DFT results

We ran r²SCAN on Pd1 Pt1 Si1 [Pnma] and found that its Pd-site Vzz is -3.06 ×10²¹ V/m², its EFG asymmetry (Pd) is 0.34, its abs(CQ) for Pd is 48.9 MHz, its position of the highest-frequency peak in the palladium NQR spectrum is 14.4 MHz, its Si-site Vzz is -2.05 ×10²¹ V/m² and its EFG asymmetry (Si) is 0.26. When Ba1 Fe4 O11 Ti2 [C2/c] is calculated with r2SCAN+U, the Ba-site Vzz is -10.7 ×10²¹ V/m², the EFG asymmetry (Ba) is 0.02, the abs(CQ) for Ba is 61.2 MHz and the position of the highest-frequency peak in the barium NQR spectrum is 30.6 MHz. We ran r²SCAN on Ca1 La1 Pt10 Sb2 [R-3] and found that its Ca-site Vzz is 0.24 ×10²¹ V/m², its EFG asymmetry (Ca) is 0.00, its abs(CQ) for Ca is 0.241 MHz, its position of the highest-frequency peak in the calcium NQR spectrum is 0.052 MHz, its La-site Vzz is 8.98 ×10²¹ V/m² and its EFG asymmetry (La) is 0.00. When Ag2 Hg1 S2 Sn1 Te2 [C2] is calculated with r2SCAN+rVV10, the Ag-site Vzz is -7.26 ×10²¹ V/m², the EFG asymmetry (Ag) is 0.49, the Sn-site Vzz is -1.28 ×10²¹ V/m², the EFG asymmetry (Sn) is 0.66, the Te-site Vzz is 37.6 ×10²¹ V/m² and the EFG asymmetry (Te) is 0.99.